Calculated properties

Calculations on the neutral point defect V_W in tetragonal FePd6W in P4/mmm (calculated in a cell of 32 atoms) with HSE06 yield a D(E) averaged from about 0.4 eV below to about 0.4 eV above EF of 0.297 states/eV per atom, a near-EF spin polarization of -15.28 %, a total magnetic moment per cell of 17.93 μB and a largest on-site spin moment of 3.927 μB.

With HSE12, we obtain for S substituting for Se in YSeO3F in P21/c (1 in 4) a computed largest gap near EF of 6.011 eV and a computed energy of the lowest unoccupied state relative to the highest occupied state of 6.011 eV.

Calculations on tetragonal Ag2PdSc3 in P4/mmm with HISS yield a computed band gap of 0.00 eV.

With LDA, we obtain for the point defect Fe_Ta (site 2 of 2) in 4Hb-Se2Ta (1 out of 12) (remark: doubtful: it includes the strain energy of another functional's geometry) a substitution energy of 1.30 eV.

With r2SCAN+rVV10, we obtain for the point defect La_Mo in wolframite-type MoNiO4 (1 out of 4) (remark: not the ground state) a total magnetic moment per cell of 5 μB and a largest on-site spin moment of 1.628 μB.

Calculations on the neutral point defect V_Ti (next to 7 Co, 1 Ta and 6 Ti) in orthorhombic Co5TaTi6 in Immm (calculated in a cell of 24 atoms) with PBEsol (remark: doubtful) yield a total magnetic moment per cell of 2.25 μB.

Calculations on AuSnSb in F-43m with HISS yield a mean atomic volume of 25.9 A^3/atom.

With HSE06, we obtain for the neutral point defect V_Pt in rhombohedral Ag5Pt3 in R-3m (32-site supercell, μ_Pt at the Pt-rich limit) (remark: doubtful: it includes the strain energy of another functional's geometry) a ΔEf of 1.60 eV.

Calculations on monoclinic Al5GaIn2S4Se3Te in Cm with rVV10 yield a formation energy of -0.69 eV atom⁻¹.

Calculations on a slab model of the (11-20) surface of Bi2HgSn (~9 Å thick ({110} of the parent cubic lattice), outermost Hg replaced by Mg) with PBEsol yield a mean NN distance of 3.017 Å, a height difference Δz between the highest and lowest atoms of 6.980 Å and a distance from a substituted site to the nearest host atom in the film of 2.988 Å.

With HSE12, we obtain for monoclinic F6InRh in C2/m (remark: doubtful) a conduction-band effective mass of 1.51 m_0.

Calculations on Cl substituting for O (site 2 of 7) in Mg4Zn3O7 in Imm2 (14.3% Cl) with r2SCAN yield a unit cell dimension a of 3.155 Å, a b-axis lattice constant of 4.066 Å, a unit cell dimension c of 25.48 Å, a ⟨dNN⟩ (dopant site, 6-fold coordination) of 2.772 Å and a lattice volume change on a per-atom basis of 23.10 %.

With PBEsol, we obtain for the neutral point defect Al_Ru in tetragonal Al2PtRu in P4/mmm (vs. pure elements, 32 atoms/cell) a ΔEf of 2.12 eV.

Calculations on the neutral point defect V_Mg in tetragonal AgBaMg in P4/nmm (calculated in a cell of 24 atoms) with HSE06 yield a D(E) averaged from about 0.4 eV below to about 0.4 eV above EF of 0.637 states/eV per atom.

Calculations on tetragonal Cu2Nb in I4/mmm with optB86b-vdW (remark: doubtful: it includes the strain energy of another functional's geometry) yield a formation energy of 0.07 eV atom⁻¹.

With r2SCAN, we obtain for the point defect Te_Cr in hexagonal CrSi2 (x_Te = 16.7%) a ⟨dNN⟩ (dopant site, 10-fold coordination) of 3.323 Å and a lattice volume change on a per-atom basis of 20.18 %.